DFT results

r2SCAN gives Ca<sub>2</sub>Pt<sub>6</sub>Si (P6<sub>3</sub>/mmc) a ρ of 12.99 g/cm^3, an energy above the convex hull of competing phases of 140 meV atom⁻¹, a cohesive energy E<sub>c</sub> of 5.56 eV per atom and a density of states at the Fermi energy of 0.48 per eV per atom.
an optimally tuned hybrid (PBE-based, with a spin-orbit correction) predicts that wurtz-stannite Li<sub>2</sub>CdSnS<sub>4</sub> has a calculated lowest direct band gap minus fundamental band gap from the optimally tuned hybrid of 0.00 eV.
r2SCAN with independent particles and HSE06's gap, where absorption reaches 1 per μm predicts that SiPN<sub>3</sub> (P2<sub>1</sub>) (gap: HSE06, wavelength: 589, thickness: 500) (remark: by direct transitions alone, 0.11 eV above the indirect gap) has a photon energy at which the absorption coefficient reaches 1 μm⁻¹ of 5.89 eV.
r2SCAN+D4 gives silicon sesquitelluride (P-31m) an incompressibility of 29 GPa.
r2SCAN gives CaCrTeO<sub>6</sub> (P-31c) a net magnetization of 0.00 Bohr magnetons per atom.
r2SCAN gives Rb2ZrSi3O9 (P63/m) an atomic volume of 14.8 Å3/atom.
As measured, Sc2O3 (Ia-3) has a formation enthalpy of -1909.9 kJ/mol (298 K). r2SCAN predicts that scandium sesquioxide (R-3c) has a formation energy per atom of -3.82 eV per atom.
Boltzmann equation in r2SCAN predicts that MgIn<sub>2</sub>N<sub>2</sub> (R-3m) has a proportion of κ<sub>L</sub> due to wave-like phonon tunnelling at 300 K (Boltzmann equation, r2SCAN) of 1.70 %, a r2SCAN Boltzmann-transport lattice thermal conductivity anisotropy (highest/lowest direction) at 300 K of 1.07, a r2SCAN BTE phonon thermal conductivity κ<sub>ph</sub> in the direction of poorest heat conduction at 300 K of 9.24 W m-1 K-1, a mean relative spectral width of the phonon modes at 300 K from Boltzmann transport theory at the r²SCAN level of 2.78 % and a lattice thermal conductivity (κ<sub>xx</sub> + κ<sub>yy</sub> + κ<sub>zz</sub>)/3 at 300 K in r2SCAN of 9.7 W m-1 K-1.